| crystal | case | theory | remark | core-level Hf 4f7/2 binding-energy shift (relative to the substrate's own line) [eV] |
|---|---|---|---|---|
| hydroxylated monoclinic HfO2(-111), with 2.3 terminal OH and 2.3 bridging OH per nm² | surface Hf atom (bonded to 6 O, and to O of the adsorbate; 1.6 Å below the adsorbate-free surface's top heavy atom; one of 2 alike) beside intact adsorbed RuO4, coverage 0.76 per nm² | PBEsol ΔSCF on r²SCAN+rVV10 geometries | its lab check passed, but had no case like this; less sure for a transition metal in a compound | -0.03 |